DFT results

HSE06 predicts that MgZnGeO4 in Cm (on the lattice of MgZnHfO4) (remark: doubtful: a control may not isolate what it is meant to, or may not be quite as described) has a calculated lowest direct band-gap energy E_dir of 2.925 eV and an optical transition energy (median) of 10.16 eV.
B3PW91 gives La3LuSc2O9 in P3m1 a calculated lowest direct band-gap energy E_dir of 4.767 eV.
HSE06 predicts that rhombohedral BiAgS₂ in R3̄m has a calculated lowest direct band-gap energy E_dir of 1.877 eV.
HSE06+D3 gives CI3F3Ge in C2/m a calculated lowest direct band-gap energy E_dir of 3.323 eV.